DFT results

- SnPb (P4/mmm), 3 + 3 superlattice: DFT-PBE density ρ 8.995 g/cm^3, mean NN distance 3.439 Å, cell parameter a 3.521 Å, c lattice constant 14.56 Å, mean Pb–neighbor distance (12 nearest neighbors) 3.534 Å, mean Sn–neighbor distance (12 nearest neighbors) 3.450 Å
- tin sulfide SnS2, 2D sheet, two layers, parallel, S over S: PBE+D3(BJ) interlayer binding energy E_b of the two sheets 0.188 J m⁻²
- magnesium zinc selenide MgZnSe2 (No. 26), 1 + 1 superlattice: DFT (r2SCAN) electron band mass 0.18 m0
- In4P2SbAs (No. 115), 2 + 2 superlattice: PET-OMat-S (machine-learned potential) formation energy from the elements -0.17 eV/atom
- intermetallic HfFeNi (No. 74), 1 + 1 superlattice: LAK calculated bandgap energy 0.00 eV
- ruthenium silicide RuSi2 (No. 225): PET-OMat-S (machine-learned potential) mean atomic volume 15.3 Å^3/atom
- hafnium titanium oxide HfTiO4 (No. 119), 1 + 1 superlattice: B3LYP calculated bandgap energy 3.96 eV; vs experimental value: HfTiO4 (orthorhombic, Pbcn): optical gap 3.42 eV (nanostructure, nanocrystalline sputtered film, allowed indirect transition, optical transmission)
- cobalt nickel telluride CoNiTe4 (No. 164), 2 + 2 superlattice: DFT-PBEsol formation energy from the elements -0.25 eV/atom
- SiGeO4 (No. 113), 2 + 2 superlattice: PW91 calculated bandgap energy 2.67 eV
- InBAl2Sb2AsP (No. 6), 2 + 2 superlattice: MACE-MPA-0 (machine-learned potential) bulk modulus K 64 GPa
- sodium magnesium antimonide NaMgSb (No. 129): PET-MAD-S 1.6 (machine-learned potential) formation energy from the elements -0.67 eV/atom
- Hf2CN (P4/mmm), 1 + 1 superlattice: DFT-PBE density ρ 13.14 g/cm^3, mean NN distance 2.295 Å, cell parameter a 3.246 Å, c lattice constant 4.592 Å, mean N–neighbor distance (6 nearest neighbors) 2.296 Å, mean C–neighbor distance (6 nearest neighbors) 2.296 Å